{"compound": "free-standing HfO₂ slab (parent phase: polar orthorhombic Pca21, orientation: (111), cation layers: 3)", "system": "c as the polar axis, 4 O removed from each side per 45 Å² cell, 2 F added for every O removed", "method": "r²SCAN+rVV10", "remark": "not checked against measurements", "E_rel of the parent crystal (reference: bulk monoclinic P21/c) [meV per cation]": 44.8}
{"compound": "a free-standing (112) film of 8 cation layers cut from tetragonal (P42/nmc) Hf0.5Zr0.5O2", "system": "indexed on a 3.6 × 3.6 × 5.2 Å cell, Hf and Zr in alternate planes, with 1 NH3 taken up on each face per 37 Å² cell", "method": "PBEsol on r²SCAN+rVV10 geometries", "remark": "not checked against measurements", "E_rel of the parent crystal (reference: bulk monoclinic P21/c) [meV per cation]": 106.6}